First-principles data

| formula | space group | theory | largest atomic moment [μB] | magnetisation [T] |
|---|---|---|---|---|
| ScMoO3 | R32 | r2SCAN+U | 1.75 | 0.00 |